First-principles data

wurtzite zinc oxide, C dopant on an O site, net spin moment: 0 μB for charge +4, 1 μB for charge +3 by HISS (remark: the same atoms are lower as another defect; one charge is never the lowest (negative U); an unsure charge correction; from an extrapolated curve; such values missed their lab check) → relaxation energy in charge state +3, from the equilibrium geometry of charge state +4 1.16 eV, mean number of phonons emitted (Huang–Rhys factor) on relaxing in charge state +3 from the charge +4 geometry 59
transition state for the gas-phase protolysis reaction RuH(O)F3 + H2 → RuH2(O)F2 + HF, singlet PES by ωB97X-D3(BJ) → H-F distance (forming bond) 1.33 angstrom, Mayer bond order of the forming H-F bond 0.24
In-Ga-Zn oxide (amorphous, 1:2:1 metal atomic ratio), In atom (bonded to 6 O; 3.67 Å from the defect) at interstitial H (charge +1; as a hydroxyl; nearest metals Zn at 2.2 Å, Zn at 2.6 Å, Ga at 2.7 Å, Ga at 2.8 Å and In at 2.9 Å) by HSE06 on r2SCAN geometries (remark: such values missed their lab check, which had only other elements; a learned potential made the glass) → ¹¹⁵In NMR quadrupolar coupling parameter C_Q 188 MHz
amorphous ternary oxide containing indium and gallium in a mole ratio of 3 to 1, O atom (bonded to 4 In; 2.73 Å from the defect) at an O vacancy (charge 0; the missing O was bonded to 3 In and 1 Ga; nearest metals In at 1.8 Å, In at 2.0 Å, Ga at 2.1 Å, In at 2.7 Å and Ga at 3.7 Å) by r²SCAN (remark: not checked against measurements; a learned potential made the glass; it may ionize in a larger cell; with the core hole its sign may differ) → O 1s binding energy shift without final-state effects, relative to the O average in the defect-free film -0.25 eV, initial-state O 1s core-level binding energy shift relative to the same atom in the defect-free structure 0.14 eV
decomposition of surface-bound RuCl2(CO)3 to surface-bound RuCl(CO)3 and Cl on Ru(0001) with 7.9 coadsorbed NH per nm², surface cell area 1.02 nm² by RPBE//rev-vdW-DF2 (remark: the layer rearranges into a higher form than its reference, and a lower one may exist; the barrier may be too high, as the path starts above the reactants' lowest state) → activation energy from the adsorbed reactant 0.50 eV
In-Ga-Zn oxide (amorphous, 2:1:3 metal atomic ratio), Zn atom (bonded to 5 O; to 4 O without the defect; 2.38 Å from the defect) at interstitial H (charge +1; as a hydroxyl; nearest metals Zn at 2.4 Å, Ga at 2.4 Å, In at 2.4 Å, Zn at 2.6 Å and In at 2.7 Å) by r²SCAN (remark: such values missed their lab check; a learned potential made the glass; includes a lasting rearrangement of the glass) → electric quadrupole interaction constant C_Q(⁶⁷Zn) 25.2 MHz, ηQ 0.15
Mo(CH2CHCHCH2)3* → Mo(CH2CHCHCH2)2* + CH2CHCHCH2* on Mo(110) by harmonic transition-state theory on optB88-vdW//rev-vdW-DF2 (remark: the same calculation in rev-vdW-DF2 missed its lab check on barriers; the barrier may be far too high, as the path may not begin at the reactant's lowest pose; no saddle, as the path falls straight to the products) → log10 of the forward rate constant in s⁻¹ at 200 °C -0.7, log10 of the forward rate constant in s⁻¹ at 300 °C 1.6, log10 of the forward rate constant in s⁻¹ at 400 °C 3.2
In-Ga-Zn oxide (amorphous, 3:1:2 metal atomic ratio), Zn atom (bonded to 4 O; 2.83 Å from the defect) at interstitial H (charge +1; as a hydroxyl; nearest metals Zn at 2.4 Å, Zn at 2.5 Å, Zn at 2.7 Å, Zn at 2.8 Å and Ga at 3.1 Å) by r²SCAN (remark: such values missed their lab check; a learned potential made the glass) → electric quadrupole interaction constant C_Q(⁶⁷Zn) -14.1 MHz, ηQ 0.81
amorphous In-Ga-Zn oxide (In:Ga:Zn = 5:1:3), O atom (bonded to 1 In, 2 Ga and 1 Zn at 1.88 to 2.19 Å), defect-free, quenched sample 6 by r²SCAN (remark: such values missed their lab check; a learned potential made the glass) → C_Q(¹⁷O) 2.78 MHz, ηQ 0.71
silanol-terminated SiO2 (α-cristobalite, (101) face) with 4.9 single ≡Si–OH sites per nm², C atom (in C13H17HfO; bonded to H, 2 C and Hf; one of 8 alike) of the adsorbed product of the step O-H* + Hf(MeCp)2Me(OMe) → O-Hf(MeCp)2(OMe)* + CH4, surface coverage 0.61 nm⁻² by HSE06 ΔSCF on r2SCAN+rVV10 geometries (remark: not checked against measurements; the product may have lower forms) → core-level C 1s binding-energy shift (relative to C bonded to H, 2 C and Hf in gaseous Hf(MeCp)2Me(OMe), a mean over 4 such atoms) 0.36 eV
amorphous In-Ga oxide (In:Ga = 1:5), O atom (bonded to 1 In and 2 Ga at 1.83 to 2.14 Å), defect-free, quenched sample 4 by HSE06 on r2SCAN geometries (remark: such values missed their lab check; a learned potential made the glass) → C_Q(¹⁷O) 4.12 MHz
bare rutile TiO2(110), surface Ti atom (bonded to 5 O, and to C of the adsorbate; 0.9 Å below the adsorbate-free surface's top heavy atom) beside the adsorbed product of the step ZnEt2 → ZnEt* + Et*, coverage 0.87 per nm² by r2SCAN ΔSCF on r2SCAN+rVV10 geometries (remark: its lab check passed, but had no case like this; the product may have lower forms; less sure for a transition metal in a compound) → Ti 2p3/2 initial-state shift vs. the substrate line -0.64 eV
zinc orthostannate in P4122, No. 91, Gd dopant on a Sn site by r²SCAN → QTAIM charge of the Gd atom with the defect in the +1 charge state 2.14 e, QTAIM charge of the Gd atom with the defect in the -1 charge state 2.15 e
hydroxyl-terminated hexagonal La2O3(0001) with a surface OH density of 10.0 nm⁻², Cl atom (bonded to Hf, and to 2 La of the surface) of intact adsorbed HfCl4, surface coverage 0.83 nm⁻² by HSE06 ΔSCF on r2SCAN+rVV10 geometries (remark: its lab check passed, but had no case like this; one of several forms of this termination; the surface is metastable, as it has a lower form; a bond of the surface opens; a little less sure, as it converged slowly) → Cl 2p3/2 binding energy (referenced to the vacuum level of the adsorbate-free surface, calibrated to one measured line) 202.18 eV
amorphous In-Ga-Zn oxide (In:Ga:Zn = 3:1:1), O atom (neighbours In at 2.08 Å (which has 4 O), In at 2.26 Å (4 O), In at 2.26 Å (6 O); 2.29 Å from the defect) at an O vacancy (charge 0; the missing O was bonded to 4 In; nearest metals In at 1.8 Å, In at 1.9 Å, In at 2.3 Å, In at 2.8 Å and Zn at 3.8 Å) by r2SCAN ΔSCF (remark: not checked against measurements; a learned potential made the glass; the structure isn't a minimum in HSE06; includes a lasting rearrangement of the glass) → O 1s binding energy relative to the average for oxygen in the defect-free film -0.62 eV
few-layer WS2 (N = 4, stacking order AbA BcB CbC BaB), sites labeled bottom to top, uppercase for anions and lowercase for cations by optB86b-vdW (remark: not checked against measurements; this method probably binds layers somewhat too strongly) → interlayer E_bind (per interface) 25.16 meV/Å^2
In-Ga-Zn oxide (amorphous, 1:1:2 metal atomic ratio), H atom (of a hydroxyl; nearest O at 0.970 and 2.43 Å; its O has In at 2.18 Å (which has 6 O), In at 2.19 Å (6 O)) at interstitial H (charge +1; as a hydroxyl; nearest metals In at 2.7 Å, In at 2.8 Å, Zn at 2.9 Å, Zn at 2.9 Å and Ga at 3.1 Å) by HSE06 on r2SCAN geometries (remark: such values missed their lab check, which had only other elements; a learned potential made the glass) → C_Q(²H) 0.290 MHz, ηQ 0.03
gas-phase reaction Cu(dmap) → Cu + dmap, dmap: 1-dimethylamino-2-propoxo by CCSD(T)//PBE0-D3(BJ) (remark: not checked against measurements; the program warned about an electronic state) → bond dissociation enthalpy (BDE) at 298 K 345.7 kJ/mol
molybdenum phosphide in P-6m2, No. 187, Ir diffusion by exchange with a vacancy, occupying the Mo lattice site, associated with a missing Mo atom by r²SCAN (remark: not checked against measurements; a structure wasn't relaxed in its final electronic state; a saddle isn't fully relaxed; an upper bound; activation energies built on it missed their lab check) → migration barrier within the (001) plane 3.89 eV, Em (3D), upper bound 5.48 eV, highest transition-state energy among the impurity hops, referenced to the ground-state impurity–vacancy complex 1.75 eV
zinc-blende indium phosphide in F-43m, No. 216, Ru dopant on an In site, net spin moment: 1 μB for charge 0, 2 μB for charge -1 by HISS (remark: such values missed their lab check) → emission bandwidth at 0 K for hole capture by a center of charge -1 0.16 eV
gaseous NbCl4(SMe), name: tetrachloro(methanethiolato)niobium by binary-encounter-Bethe (BEB) theory on G0W0 levels//ωB97X-D3(BJ) (remark: not checked against measurements) → electron-impact TICS at 70 eV 25.3 Å², electron-impact TICS at 100 eV 24.2 Å², electron-impact TICS at 200 eV 18.6 Å², electron-impact TICS at 500 eV 10.6 Å², electron-impact TICS at 1000 eV 6.36 Å²
ferroelectric Pca21-phase ZrO2 with uncompensated V_O (1.56% of O sites), (111) film, +2% biaxial strain, Zr32O63 supercell, uniform polarization reversal via the tetragonal phase by r2SCAN+rVV10 → mean anion travel with respect to the cation sublattice 0.544 angstrom, effective charge per anion over the polarisation reversal path -1.96 e
gas-phase ion-pair formation e⁻ + P(NMe2) → P⁻ + NMe2⁺ (rearranged) + e⁻ by CCSD(T)//ωB97X-D3(BJ) (remark: not checked against measurements; spin-contaminated) → thermochemical threshold Eth(0 K) 7.82 eV
the gas-phase dissociative electron attachment e⁻ + NiH(iPr-amd) → Ni(iPr-amd) + H⁻, iPr-amd: N,N'-diisopropylacetamidinato by ωB97M-V//ωB97X-D3(BJ) (remark: not checked against measurements) → thermochemical threshold Eth(0 K) 1.85 eV
ferroelectric orthorhombic (Pca2_1) Hf0.5Zr0.5O2(111) sandwiched between short-circuited Rh(111) electrodes, 6 cation planes thick, ordered alloy, fcc Rh strained to fit the film, abrupt single-domain model, polarization counted from cubic fluorite, with 1 O added for each outermost cation at its top interface, polarized toward the top interface by RPBE on r2SCAN+rVV10 geometries (remark: the same calculation in HSE06 missed its lab check) → Φn (P pointing away from the interface) 1.96 eV, n-type Schottky barrier with polarisation pointing towards the interface 2.66 eV, depth of the valence-band maximum below the electrode Fermi level (P away from the interface) 2.19 eV, EF − EV at the interface that the polarisation points towards 1.49 eV
SrO-terminated tetragonal SrTiO3(001), initially bare, with 7.4 O per nm² each replaced by 2 F, 1.21 nm² surface cell by r2SCAN+rVV10 (remark: a rebuilt layer, which a real surface needn't reach; from a provisional projection) → ICOHP_avg,before of retained Ti–O back bonds for surface Ti that ends up bonded to 1 added F -4.44 eV, bond-averaged ICOHP for intact back bonds from surface Ti with 1 added F to neighboring O, after modification -4.73 eV
wurtzite AlN in P63mc, Li on Al's site next to Si on Al's site, charge -1, C1 symmetry, local vibrational mode: the only one, mainly a stretch of N-Si by r²SCAN (remark: may lie within the host's longitudinal optical band) → fraction of the mode's kinetic energy on one N atom 1.71 Å from the defect Si atom 0.60, mode kinetic energy fraction on the defect Si 0.20
transition state of the gas-phase protolysis WH2Cp2 + (CH3)3CNH2 → WH((CH3)3CNH)Cp2 + H2, singlet PES by ωB97X-D3(BJ) → bond-breaking W···H distance 2.49 angstrom, Mayer bond index of the breaking W···H bond 0.72, bond-breaking H···N distance 1.06 angstrom, Mayer bond index of the breaking H···N bond 0.78, W-N distance (forming bond) 2.23 angstrom, Mayer bond order of the forming W-N bond 0.45
Si dangling bond (backed by two O and one Si) with added O near the interface of SiO2 on Si(001) (model 2), 0.9 Å deep in a-SiO2, measured from interface 1 by HSE (remark: one site in one model; the passivant also bonds to other atoms; this method missed its lab check) → 29Si isotropic hyperfine interaction at the main spin-bearing atom, charge state 0 -262.4 MHz
second transition state in the aqueous cleavage of the Si-O bond of SiF3-OGa(OH)2(H2O) (a cluster model of a silicate of Ga) by water, 3 further explicit waters, in pure water, associative path; at this point: H transfer by B3LYP-D4/C-PCM → distance between the central Si and the leaving O 1.671 angstrom, imag. freq. (abs. value) 441 cm⁻¹
the product complex of the gas-phase ligand exchange MoO2Br2 + Ga(CH3)3 → MoO2(CH3)Br + Ga(CH3)2Br, singlet by PW6B95-D3(BJ)//ωB97X-D3(BJ) (remark: not checked against measurements) → ΔH(298 K) relative to separated reactants -98.0 kJ/mol
(000-1) face of 4H-SiC with one H on each top C atom, after adsorbing 2.0 HF units per nm², removal of one surface atom as SiF(g), 0.98 nm² surface cell by RPBE//r2SCAN+rVV10 (remark: not checked against measurements; a rebuilt layer, which a real surface needn't reach; an upper bound; on the hexagonally stacked one of this polytype's two terraces) → removal energy at the easiest site found, with any ligands taken from the surface 8.02 eV